Relaxed structures from a DFT study of a P vacancy near the interface of Al2O3 on In-terminated InP(001)

They can include metastable forms and reference structures, such as a clean host or a free molecule. Learned potentials proposed many of the starting structures, and made any amorphous part.

A periodic cell (Al116H4In112O196P95, charge +3), relaxed in HSE06:
523
Lattice="11.8136 11.8136 0 -11.8136 11.8136 0 0.3338 0.4991 31.6408" pbc="T T T"
In -5.372 5.609 0.029
O -4.269 10.607 0.012
O 7.529 10.591 0.01
In -11.409 11.945 0.002
In 0.405 11.935 0.013
In -5.396 17.419 0.033
In -2.829 3.03 0.217
In 2.68 3.221 0.204
In -0.239 6.19 0.169
In -2.851 14.823 0.184
In 2.691 15.031 0.201
In -0.223 18.01 0.158
In -5.856 11.861 0.345
In 5.964 11.871 0.346
In -3.002 9.116 0.62
In 8.81 9.115 0.613
In -8.926 9.13 0.942
In 2.89 9.123 0.949
P 4.447 4.686 1.534
P 4.493 16.455 1.529
P -1.525 4.617 1.729
P -4.516 7.41 1.741
P 7.287 7.413 1.741
P -1.299 10.674 1.718
P 10.488 10.693 1.706
P -4.444 13.523 1.687
P 7.377 13.521 1.685
P -1.531 16.421 1.695
P 1.462 1.651 1.806
P 1.375 7.405 1.825
P 1.479 13.459 1.81
P 1.381 19.214 1.832
P -7.312 10.644 2.03
P 4.505 10.644 2.029
In -2.897 12.005 3.119
In -6.008 15.01 3.083
In -0.023 14.978 3.133
In 5.886 15.021 3.137
In 3.129 17.877 3.138
In -0.025 3.149 3.191
In -2.982 6.063 3.237
In 3.041 6.052 3.201
In -0.041 9.076 3.218
In 8.926 12.045 3.155
In -2.977 17.864 3.184
In -0.032 20.94 3.176
In -5.856 8.962 3.276
In 5.95 8.964 3.289
In -8.905 12.109 3.362
In 2.923 12.102 3.377
P 1.578 16.381 4.621
P -1.497 1.712 4.719
P -4.453 4.601 4.719
P 1.513 4.601 4.669
P -1.478 7.558 4.694
P -4.355 10.527 4.668
P 1.472 10.515 4.748
P 7.456 10.525 4.663
P -1.446 13.509 4.705
P -7.332 13.553 4.74
P 4.494 13.551 4.736
P -4.514 16.458 4.677
P -1.514 19.396 4.673
P -7.392 7.569 4.755
P 4.407 7.572 4.752
P -10.344 10.514 4.751
In 0.406 18.257 5.777
In -3.323 14.629 5.856
In 0.039 6.098 6.145
In -5.9 11.956 6.136
In -0.003 0.238 6.166
In -2.954 3.165 6.203
In 2.948 3.165 6.197
In -5.864 6.11 6.193
In 5.855 6.089 6.219
In -2.926 9.04 6.17
In -8.819 9.105 6.209
In 2.943 9.06 6.222
In 8.911 9.119 6.194
In -0.021 11.971 6.197
In 5.978 12.014 6.15
In 3.038 15.003 6.219
P 7.372 7.629 7.628
P 4.465 10.555 7.637
P 1.525 13.471 7.63
P 1.486 1.684 7.671
P -1.448 4.645 7.651
P 4.405 4.641 7.698
P -4.404 7.597 7.672
P 1.48 7.577 7.678
P -1.461 10.507 7.679
P -7.352 10.551 7.694
P 10.352 10.579 7.678
P -4.453 13.444 7.726
P 7.407 13.484 7.685
P 4.486 16.456 7.697
P 1.508 19.411 7.707
In 0.014 3.173 9.144
In -2.905 6.126 9.136
In -5.945 14.987 9.146
In 3.035 17.925 9.145
In 0.004 20.938 9.133
In 2.949 6.129 9.175
In 0.022 9.047 9.167
In -5.87 9.063 9.158
In 5.89 9.116 9.17
In -8.849 12.04 9.151
In -2.913 11.96 9.152
In 3.022 11.992 9.162
In 8.885 12.043 9.179
In 5.961 14.973 9.171
In 0.374 14.633 9.504
In -3.265 18.29 9.49
P -4.382 4.663 10.622
P 1.472 4.663 10.635
P -1.444 7.584 10.648
P 4.465 7.58 10.636
P -4.404 10.54 10.645
P 7.413 10.546 10.639
P 1.485 10.559 10.623
P -7.371 13.51 10.639
P 4.454 13.516 10.632
P 10.377 13.505 10.642
P 4.471 19.396 10.641
P 1.484 22.373 10.627
P -1.478 13.459 10.679
P -4.428 16.431 10.656
P 1.516 16.518 10.664
P -1.404 19.438 10.677
In 2.952 3.195 12.091
In -2.925 9.049 12.117
In 2.949 9.05 12.077
In -5.855 12.06 12.103
In 5.965 12.066 12.114
In 3.018 15 12.141
In 8.92 15.018 12.1
In 5.983 17.944 12.136
In 2.952 20.868 12.066
In 0.025 6.125 12.161
In 5.919 6.143 12.19
In 8.877 9.112 12.166
In 0.04 11.973 12.207
In 11.84 12.038 12.15
In -2.887 15.024 12.155
In 0.019 17.932 12.218
P -7.369 10.535 13.474
P 4.446 10.536 13.474
P 1.483 1.763 13.588
P -1.434 4.635 13.634
P 4.446 4.627 13.593
P -4.34 7.573 13.642
P 1.497 7.627 13.624
P 7.473 7.574 13.643
P -1.497 10.522 13.628
P 10.345 10.558 13.627
P -4.378 13.561 13.567
P 1.484 13.578 13.588
P 7.444 13.569 13.562
P 4.484 16.47 13.594
P 1.504 19.448 13.628
P -1.434 16.448 13.668
In 3.025 12.05 14.927
In -8.794 12.055 14.919
In -5.84 9.165 14.969
In 5.968 9.171 14.979
In 2.979 6.112 15.06
In -0.053 9.023 15.135
In -2.918 12.096 15.079
In 8.894 12.109 15.078
In -5.885 14.983 15.086
In 5.941 14.981 15.085
In 2.993 17.926 15.062
In -0.054 20.851 15.137
In 0.016 3.19 15.176
In -2.873 6.069 15.177
In 0.03 14.991 15.202
In -2.884 17.896 15.203
P 4.59 7.583 16.436
P 1.392 10.744 16.379
P 4.594 19.4 16.439
P 1.397 22.56 16.382
P -4.555 10.762 16.471
P 7.262 10.766 16.47
P -7.18 13.273 16.452
P 4.636 13.277 16.451
P 1.548 4.69 16.596
P -1.424 13.453 16.65
P 10.392 13.462 16.646
P -4.408 16.393 16.643
P 7.414 16.394 16.64
P 1.555 16.509 16.6
P -1.337 7.448 16.737
P -1.332 19.27 16.74
In 2.946 9.11 17.452
In 2.95 20.925 17.453
In -3.014 9.116 17.554
In 8.799 9.12 17.556
In -8.773 14.742 17.66
In 3.042 14.741 17.664
In -5.506 6.442 17.973
In 6.299 6.446 17.975
In 0.305 0.449 18.19
In 0.313 12.256 18.194
In -2.993 14.791 18.165
In 8.822 14.792 18.163
O 1.467 7.95 18.363
O 1.467 19.767 18.363
In 0.456 6.165 18.465
In -5.776 12.154 18.48
In 6.038 12.154 18.481
In 0.463 17.981 18.476
O -4.542 8.117 18.606
O 7.272 8.118 18.606
O 1.493 2.037 18.777
O 1.492 13.852 18.777
O -4.048 13.207 19.143
O 7.765 13.207 19.142
O -7.393 15.127 19.152
O 4.42 15.128 19.154
H -2.217 4.06 19.262
O -9.14 10.131 19.303
O 2.671 10.13 19.301
H -2.213 15.876 19.257
O -3.196 10.222 19.368
O 8.617 10.222 19.369
O 3.373 5.994 19.67
O -7.514 12.49 19.745
O 4.298 12.491 19.744
O 3.367 17.806 19.672
Al 1.292 8.991 19.757
O -6.186 10.261 19.814
O 5.626 10.261 19.813
Al 1.294 20.809 19.757
O 0.684 4.603 19.904
Al -4.689 9.296 19.936
Al 7.124 9.296 19.937
O 0.683 16.415 19.908
Al 4.576 4.813 20.002
O -0.411 9.345 20.014
Al 4.574 16.628 20.003
O -5.761 17.629 19.964
O 6.049 17.632 19.963
O -0.41 21.157 20.015
O -0.305 11.79 20.097
O 11.509 11.79 20.096
Al 1.1 2.922 20.241
Al 1.1 14.734 20.244
Al -1.731 10.655 20.345
Al 10.083 10.655 20.345
Al -7.856 10.843 20.322
Al 3.955 10.843 20.32
O -0.113 6.946 20.63
O -0.114 18.757 20.63
Al -7.461 14.039 20.743
Al 4.353 14.04 20.744
O -0.431 2.469 20.991
Al -3.869 13.221 20.96
Al 7.945 13.222 20.959
O -0.431 14.283 20.993
Al 3.067 6.804 21.143
O 2.247 8.322 21.1
O -5.586 13.974 21.116
O 6.228 13.975 21.116
Al 3.065 18.618 21.145
O 2.245 20.135 21.1
O 2.575 2.938 21.227
O 2.575 14.751 21.229
O -2.31 12.257 21.342
O 9.503 12.257 21.342
Al 0.422 5.498 21.393
O -4.68 8.229 21.398
O 7.133 8.228 21.398
Al 0.422 17.31 21.398
Al -5.636 6.706 21.535
Al 6.179 6.705 21.536
Al -0.876 8.337 21.513
Al -0.876 20.15 21.513
O -2.277 9.55 21.634
O -7.074 15.816 21.582
O 4.739 15.817 21.583
O -2.277 21.362 21.634
O -3.305 14.869 21.677
O 8.508 14.869 21.677
Al -0.477 12.622 21.813
Al 11.337 12.623 21.812
O -8.661 10.648 21.978
O 3.151 10.649 21.977
Al -1.581 3.256 22.121
O 2.087 5.648 22.128
O 4.521 6.917 22.14
O -4.534 11.943 22.136
O 7.279 11.943 22.135
Al -1.582 15.069 22.123
Al -5.145 15.476 22.109
Al 6.668 15.476 22.108
O 2.086 17.462 22.131
O 4.521 18.732 22.141
O -7.566 12.973 22.33
O 4.248 12.974 22.33
O -0.91 4.882 22.394
O -0.912 16.695 22.397
O -10.606 12.717 22.54
O 1.208 12.718 22.541
O -4.904 17.242 22.539
O 6.91 17.243 22.538
Al 3.038 4.077 22.595
O -1.986 7.381 22.646
Al 2.134 9.258 22.619
Al 3.039 15.891 22.597
O -1.985 19.194 22.646
Al 2.133 21.071 22.62
Al -3.377 8.563 22.706
Al 8.438 8.563 22.705
O 0.319 9.051 22.683
O 0.318 20.865 22.684
Al -5.888 12.882 22.789
Al 5.926 12.883 22.788
Al -2.895 11.497 23.017
Al 8.918 11.499 23.017
Al -8.993 12.136 22.988
Al 2.82 12.137 22.988
O -1.002 11.458 23.221
O 10.811 11.459 23.221
O -0.878 2.277 23.424
O -0.878 14.092 23.427
Al -1.571 6.015 23.646
O -5.335 14.481 23.555
O 6.479 14.482 23.555
Al -1.574 17.828 23.648
O 1.575 3.726 23.763
O 4.125 4.776 23.848
O 2.864 8.111 23.784
O 1.575 15.54 23.766
O 4.126 16.591 23.848
O 2.861 19.924 23.785
O -3.314 9.966 23.891
O 8.5 9.967 23.89
Al 0.997 2.036 23.951
Al 3.788 6.577 23.951
Al -0.064 10.22 23.978
Al 0.996 13.851 23.951
Al 3.787 18.392 23.952
Al -0.065 22.034 23.978
O -4.252 7.69 24.056
O 7.563 7.691 24.056
Al -4.53 5.974 24.218
O 1.767 10.345 24.221
O -3.038 12.911 24.163
O 8.774 12.912 24.163
Al -4.537 17.79 24.221
O 1.766 22.158 24.22
O -2.881 5.164 24.436
O -2.884 16.979 24.439
O -9.071 13.079 24.519
O 2.742 13.08 24.519
O -0.106 6.363 24.587
O -5.721 12.248 24.555
O 6.092 12.249 24.553
O -0.105 18.174 24.588
Al -4.54 13.545 24.79
Al 7.272 13.547 24.791
Al 1.155 5.095 24.874
O 5.238 6.811 24.934
Al 1.156 16.908 24.878
O 5.233 18.625 24.941
Al -1.572 13.435 25.094
Al 10.243 13.433 25.091
Al 2.389 8.995 25.242
Al 2.387 20.81 25.242
Al -3.664 8.942 25.332
Al 8.152 8.943 25.331
O 0.208 1.431 25.411
O 2.602 5.928 25.393
O -0.834 9.554 25.412
O 0.208 13.247 25.413
Al -6.817 16.521 25.395
Al 4.998 16.528 25.396
O -5.052 16.595 25.418
O 6.765 16.597 25.417
O 2.604 17.739 25.397
O -0.834 21.366 25.411
O 6.33 9.581 25.648
O -5.484 9.58 25.651
O -2.381 7.562 25.773
O -2.379 19.376 25.771
Al -3.337 4.101 25.897
Al -0.446 7.77 25.876
Al -3.339 15.915 25.897
Al -0.445 19.583 25.874
O -1.653 3.299 25.955
Al -5.826 11.271 26.017
Al 5.985 11.271 26.014
Al -8.194 13.316 26.039
Al 3.621 13.319 26.038
O -1.653 15.115 25.96
Al -6.426 8.16 26.099
Al 5.391 8.16 26.093
O -7.29 14.902 26.12
O 4.524 14.906 26.12
O -4.056 14.292 26.258
O 7.757 14.292 26.261
O 1.249 8.327 26.373
O -8.091 8.81 26.354
O 3.724 8.805 26.353
O 1.249 20.137 26.371
O 0.996 4.308 26.468
O -2.12 12.255 26.497
O 9.693 12.251 26.493
O 0.998 16.121 26.473
O -7.314 11.909 26.71
O 4.497 11.908 26.707
O -3.201 9.679 26.948
O 8.612 9.676 26.949
Al -1.54 10.499 26.893
Al 10.275 10.497 26.894
Al 0.691 1.004 27.013
Al 0.694 12.818 27.013
Al 2.609 5.126 27.129
O 4.499 5.417 27.074
Al 2.614 16.938 27.132
O 4.505 17.229 27.079
Al -0.454 3.595 27.234
O -0.678 6.524 27.185
Al -2.434 6.588 27.235
O 0.23 11.191 27.234
Al -0.452 15.408 27.238
O -0.678 18.334 27.183
Al -2.434 18.4 27.232
O 0.229 23.003 27.233
O -5.221 7.522 27.326
O 6.588 7.523 27.326
O -9.489 13.339 27.287
O 2.325 13.343 27.288
O -3.137 5.001 27.442
O -4.968 12.072 27.381
O 6.843 12.07 27.377
O -3.144 16.818 27.441
Al -3.447 13.033 27.578
Al 8.367 13.024 27.572
Al 2.615 8.15 27.753
Al 2.615 19.964 27.752
Al -7.03 15.544 27.877
Al 4.79 15.543 27.878
O -0.351 2.006 28.058
O 1.986 6.473 28.113
O -0.348 13.818 28.061
O 1.989 18.286 28.113
Al 5.574 6.364 28.314
Al -3.983 8.755 28.326
Al 7.83 8.752 28.325
Al 5.583 18.174 28.315
O 3.041 3.865 28.379
O -0.927 9.363 28.391
O 3.046 15.678 28.384
O -0.928 21.177 28.394
Al 0.335 6.122 28.531
O 4.232 7.706 28.529
Al -6.508 12.312 28.476
Al 5.305 12.31 28.475
Al 0.337 17.935 28.526
O 4.236 19.52 28.524
O -6.989 13.986 28.601
O 4.826 13.984 28.599
O -5.619 16.45 28.626
O 6.207 16.442 28.624
O -2.865 7.377 28.701
O -3.138 14.44 28.749
O 8.702 14.43 28.745
O -2.864 19.188 28.699
O -0.168 4.443 28.812
O 2.006 9.582 28.837
Al 0.398 10.403 28.772
O -0.167 16.257 28.817
O 2.002 21.397 28.834
Al 0.392 22.223 28.776
Al -8.807 13.821 28.91
Al 3.009 13.821 28.911
Al -3.901 16.011 28.902
Al 7.928 16.002 28.906
O -5.367 9.71 28.995
O 6.449 9.71 28.993
O -2.775 12.026 29.031
O 9.031 12.018 29.028
O -8.178 12.018 29.282
O 3.634 12.018 29.28
Al -1.37 13.061 29.375
Al 10.421 13.082 29.372
Al -1.64 8.312 29.691
Al -6.553 8.595 29.654
Al 5.261 8.598 29.654
Al -1.64 20.122 29.691
O -0.197 7.098 29.809
O -0.188 18.917 29.803
O -3.092 9.461 29.865
O 8.721 9.455 29.869
Al -8.794 10.565 29.93
Al 3.022 10.567 29.935
Al -4.053 10.996 29.855
Al 7.754 10.991 29.854
O -0.145 11.745 29.863
O -5.481 12.155 29.95
O 6.331 12.155 29.949
O -0.156 23.569 29.86
O -5.742 7.047 30.002
O 6.073 7.052 30.002
O 1.699 2.184 30.139
O 1.7 13.996 30.142
Al 0.482 3.473 30.159
Al 0.485 15.285 30.162
O -3.708 4.743 30.633
O -3.723 16.562 30.634
O -0.981 2.476 30.733
O -7.626 9.464 30.695
O 4.192 9.468 30.698
O -0.98 14.283 30.731
H -7.557 14.761 30.894
H 4.255 14.751 30.884
O 1.217 4.7 31.211
O 1.219 16.51 31.221
O -9.747 10.87 31.371
O 2.076 10.876 31.379
O -1.359 8.28 31.478
O -1.367 20.074 31.482
